intermetallic SrPd₂Al in P6₃/mmc
functional: r2SCAN meta-GGA
width of the hyperbolic region: 0.00 eV
absorptive part ε2 of the interband dielectric function averaged from 800 to 2500 nm: 15

Cs5AtBr4 in Immm
functional: r²SCAN+rVV10 shifted to the HSE06 gap
refractive index extrapolated to infinite wavelength: 1.66
ε∞: 2.76
real part of the complex refractive index at 589 nm: 1.69
optical anisotropy Δn in the long-wavelength limit: 0.002
refractive-index anisotropy at 589 nm: 0.002
Abbe number (νd): 31

Bi₃InO₇ (bismuth indium oxide) in C222₁
functional: r2SCAN meta-GGA
energy offset between the first and second valence bands: 0.00 eV

Fe₂LiKCs₄F₁₂ in R-3m
functional: r²SCAN+U
shear modulus: 15.6 GPa
tensile modulus: 40.8 GPa
Poisson ratio (ν): 0.30
density ρ: 4.25 g/cm³
bulk modulus: 34.8 GPa
universal anisotropy factor AU: 0.09

CrCo5Al6 in Cmmm
functional: r2SCAN meta-GGA
saturation magnetisation μ_0M_s: 0.33 T
spin polarisation P(EF): 6 %

intermetallic La₈Fe₂Co in P-1
functional: r2SCAN meta-GGA
⟨q_Bader⟩(La): 0.58 e
⟨q_Bader⟩(Fe): -1.50 e
⟨q_Bader⟩(Co): -1.64 e

intermetallic CaNiZn in Imma
functional: r2SCAN meta-GGA
electronic DOS at the Fermi energy: 0.59 per eV per atom

NiPdZnAl in P4mm
functional: r2SCAN meta-GGA
R(450 nm): 39 %
R(550 nm): 48 %
R(633 nm): 57 %
R(650 nm): 59 %